Computed values

GGA-PBEsol run on K4SrSe2I2 (P4/mmm, no. 123) finished: lowest optical phonon at the zone centre (negative if imaginary) = -63.18 cm⁻¹
GGA-PBEsol run on Fe5Co2Pt2Ni (P4/mmm, no. 123) finished: net magnetic moment = 1.82 μB per atom